Computed values

tetragonal Sn2Pd2Ca (P4/nmm) was studied in r2SCAN, where its unscreened plasma energy of free electrons equals 5.26 eV, its least unscreened plasma energy over polarisations equals 3.63 eV, its lowest plasmon equals 12.10 eV, its plasmonic quality −ε1/ε2 at 633 nm equals 1.3, its sunlight absorbed by an opaque piece equals 31 % and its daylight through a 10 nm film equals 46 %.

Within r2SCAN, monoclinic UMg2Li3Se6 (C2/m) is found to have a formation energy of -1.46 eV/atom.

Within r2SCAN, monoclinic Cu3Pd4Ge2 (C2/m) is found to have a volume of 13.7 Å³/atom.

Within r2SCAN, rhombohedral RuRb4H6 (R-3c) is found to have a volume of 19.9 Å³/atom.

monoclinic Mn3Cr3P2 (C2) was studied in r2SCAN, where its elastic constant (C44) equals 77.9 GPa, its elastic constant (C55) equals 60.6 GPa, its elastic constant (C66) equals 47.5 GPa, its elastic constant (C15) equals 10.8 GPa, its elastic constant (C25) equals -7.7 GPa and its elastic constant (C35) equals -4.6 GPa.

Within r2SCAN, tetragonal Ga5CrHf (P4/mmm) is found to have a calculated band gap of 0.00 eV.

tetragonal PdHfAs2 (P4/nmm) was studied in r2SCAN, where its permittivity at 633 nm (ε1) equals -7.0 and its permittivity at 633 nm (ε2) equals 20.

orthorhombic FeMn3 (Pmmm) was studied in r2SCAN, where its bulk modulus equals 85 GPa.

hexagonal Rh3ZrGe2 (P6_3/mmc) was studied in r2SCAN, where its electrons per atom (filled shells, Ge 4p) equals 2.8 and its band centre from the Fermi level (filled shells, Ge 4p) equals -4.29 eV.

CuTaPS5 (P-1) was studied in r²SCAN+rVV10, where its nearest neighbours (P–S) equals 1.97 Å, its nearest neighbours (Cu–S) equals 2.22 Å and its nearest neighbours (Ta–S) equals 2.39 Å.

Within r²SCAN+U, triclinic FeSrF6 (P-1) is found to have an electrons per atom (filled shells, Fe 3d) of 5.4, a band centre from the valence band top (filled shells, Fe 3d) of -6.00 eV, an electrons per atom (filled shells, F 2p) of 5.6 and a band centre from the valence band top (filled shells, F 2p) of -2.76 eV.

CeCmZr2O7 (Imma) was studied in r²SCAN+U, where its mean electron effective mass equals 0.79 m_e.